First-principles data

| formula | space group | system | theory | remark | result |
|---|---|---|---|---|---|
| corundum (alumina) | - | Mn$_{\mathrm{Al}}$, q = -1, spin state 2S = 5 | HSE06 (partly with r2SCAN force constants) + T-matrix | not checked against measurements; the defect's scattering is probably a little low; a charged defect's resonance can depend on the cell's size; leaves out scattering by the defect's spin or reorientation | lowest resonant phonon-scattering frequency (sharp or broad, from the scattering phase shifts) 5.2 THz |
| (0001) surface of β-Si$_3$N$_4$ bearing 6.0 NH$_2$ and 6.0 NH per square nanometer | - | band of the scissor of NH2 bonded to Hf and Si (3 modes per cell) at the reacting site before the step N-H* + N-HfCl3* → (N)2HfCl2* + HCl (earlier: HfCl4 binds at N-H and loses Cl as HCl), cell covering 1.5 square nanometres | GGA-PBEsol | not checked against measurements; rough, from few k-points | infrared intensity (per cell, summed over both in-plane directions) 23 km/mol |
| ordered In$_{0.5}$Al$_{0.5}$P | P$\bar{4}$m2 | B$_{\mathrm{i}}$ | DD-RSH-CAM | a lower state may be missing; a charge may not be stable; this method missed its lab check on levels | zero phonon line (hole capture at charge 0) 1.56 eV; relaxation energy (hole capture at charge 0) 0.33 eV; mean phonon energy (hole capture at charge 0) 39 meV; lower bound on the Huang Rhys factor (hole capture at charge 0) 8.4; classical barrier to nonradiative capture (hole capture at charge 0) 1.15 eV; emission peak if radiative (hole capture at charge 0) 1.23 eV |
| single-layer WSe$_2$ stacked on polar single-layer CuBiP$_2$Se$_6$ | - | 2×2/1×1 stacking, polar layer strained to match, polarization pointing toward WSe$_2$ on its Cu side | rev-vdW-DF2 | not checked against measurements; sensitive to the choice of valence shells | interlayer binding energy 18.39 meV/Å²; interlayer spacing between the facing atomic planes 3.310 Å |
| the first intermediate in the aqueous cleavage of the Si-N bond of SiF3-NHBH2 (a cluster model of SiBN) by F⁻ | - | 3 further explicit waters, etchant at 1 mol/L, associative path; at this point: adduct | B3LYP-D4/C-PCM | - | Si-N distance (bond to the leaving group) 1.745 Å |
| Al2SbAs | P-4m2 | H on As's site, an ordered alloy | r2SCAN+rVV10 with HSE06 band edges | a lower state may be missing | highest stable charge 2 e |
| acid hydrolysis of the In–P bond in the InP cluster model InCl$_2$(H$_2$O)-PH$_2$ by aqueous H$_3$O⁺ | - | 3 more waters included explicitly, 1 mol dm⁻³ etchant, proceeds by hydrolysis | ωB97M-V/C-PCM//B3LYP-D4 | this method missed its lab check; includes the metal's uptake of water; the metal may hold too few waters | Gibbs energy of the first transition state relative to the separated reactants (2 H transfers, 25 °C) 59.7 kJ/mol |
| antiferrodistortive strontium titanate | - | Al$_{\mathrm{Ti}}$–H$_{\mathrm{i}}$, charge 0, C1 but nearly Cs symmetry, local vibrational mode: the 2nd highest of 3, a bend or wag of H across its bond to O | RPBE at r2SCAN's lattice | the perfect host has unstable modes in r2SCAN | harmonic wavenumber 967 cm-1 |
| the reaction Ni(dmap)2(g) + 2 Al(CH3)3(g) → Ni(s) + 2 Al(dmap)(CH3)2(g) + C2H2(g) + 2 H2(g) | - | dmap: 1-dimethylamino-2-propoxide | CCSD(T) with measured sublimation enthalpies | - | reaction enthalpy at 298 K -1.02 eV |
| Si on Ga's site near the interface of amorphous SiO2 on amorphous InGaZnO4 | - | 3.7 Å into the amorphous InGaZnO4 from interface 2, at a site bonded to 5 O | TASK | one site in one model; shallow levels aren't counted | stable charge across the gap of amorphous InGaZnO4 1 e |
| amorphous In-Ga oxide (In:Ga = 1:1) | - | O atom (bonded to 2 In and 1 Ga; 2.20 Å from the defect) at an O vacancy holding one H (charge -1; as H on metal; the missing O was bonded to 1 In and 2 Ga; nearest metals Ga at 2.0 Å, Ga at 2.2 Å, In at 2.3 Å, In at 2.8 Å and In at 3.5 Å) | r²SCAN | such values missed their lab check; a learned potential made the glass; metals trap two of the electrons, and in HSE06 such forms are almost never as stable as charge +1; includes a lasting rearrangement of the glass | quadrupole coupling C_Q of ¹⁷O 4.63 MHz; field-gradient asymmetry η 0.58 |
| amorphous Hf0.5Zr0.5O2 on amorphous SiO2 | - | Hf atom (bonded to 6 O at 1.99 to 2.15 Å; 3.7 Å from the defect's centre; 3.3 Å into the amorphous Hf0.5Zr0.5O2 from the interface) at interstitial H (charge +1; 4.6 Å into the amorphous Hf0.5Zr0.5O2 from the interface) in a stack | r2SCAN ΔSCF on HSE06 geometries | atoms' shifts narrowly missed their lab check; one small model of the interface; the frozen core made Hf's shifts 21% too large in test molecules | core-level Hf 4f binding-energy shift (relative to the mean line inside the amorphous Hf0.5Zr0.5O2 without the defect) -0.05 eV |
| a-HfO$_2$/a-SiO$_2$ capacitor with TiN(001) top and bottom electrodes and an extra 1.7 O atoms per nm² | - | N on O's site (2.1 Å into the amorphous SiO2 from the electrode's outer plane; nearest its centre are N at 0.0 Å, Si at 1.7 Å and Ti at 1.7 Å) in a stack | PBEsol on r2SCAN geometries | atoms' shifts narrowly missed their lab check; one small model of the interface; the stack has a lower, rebuilt form | initial-state Si 2p binding-energy shift caused by the defect (one atom 1.7 Å from the defect's centre) -0.57 eV; initial-state Ti 2p binding-energy shift caused by the defect (one atom 1.7 Å from the defect's centre) -1.33 eV; initial-state O 1s binding-energy shift caused by the defect (mean over 3 atoms 2.7 Å from the defect's centre) -0.22 eV; initial-state N 1s binding-energy shift caused by the defect (one atom 2.9 Å from the defect's centre) -0.13 eV; initial-state N 1s binding-energy shift caused by the defect (one atom 3.0 Å from the defect's centre) -0.15 eV; initial-state N 1s binding-energy shift caused by the defect (one atom 3.1 Å from the defect's centre) -0.12 eV |
| initially clean Cu(111) with 1.5 I atoms added per nm² | - | recoil ejection of CuI from the surface, kick along the outward normal to the group CuI as a whole with ligands that it shared with its neighbours, which has 9 Cu-Cu and 2 I-Cu bonds to the surface and whose Cu lies 2.22 Å below the highest atom, 0.66 nm² cell at 0 K | PBEsol on r2SCAN geometries | the same calculation in r2SCAN missed its lab check on differences between elements' cohesive energies | frozen-atom removal energy (to take neutral CuI far away with every atom frozen) 5.12 eV |
| alpha-quartz silica | - | Ge$_{\mathrm{Si}}$–K$_{\mathrm{i}}$, charge 0, spin 1/2, about C1 symmetry, nucleus: O with 1 Si at 1.59 Å and 1 Ge at 1.84 Å, 1.84 Å from the atom with the most spin | DD-PBE0 on HSE06 geometries | this charge is never the stable one | isotropic ¹⁷O hyperfine coupling a -142 MHz; axial ¹⁷O hyperfine coupling b (A∥ = a + 2b) -27.7 MHz; quadrupole coupling eQVzz/h of ¹⁷O -4.35 MHz; net spin on the atom (in its Voronoi cell) 0.168 electrons |
| ordered Hf$_{0.5}$Zr$_{0.5}$O$_2$ | Pc | Ga$_{\mathrm{Hf}}$–H$_{\mathrm{i}}$, alloy with ordered site occupancies, energetically preferred defect structure taken separately for each charge | r²SCAN | not checked against measurements | lowest principal value of the elastic dipole (positive if it expands the crystal) (charge -2, Fermi level at the valence band top) 0.2 eV; middle principal value of the elastic dipole (positive if it expands the crystal) (charge -2, Fermi level at the valence band top) 5.4 eV; highest principal value of the elastic dipole (positive if it expands the crystal) (charge -2, Fermi level at the valence band top) 9.0 eV |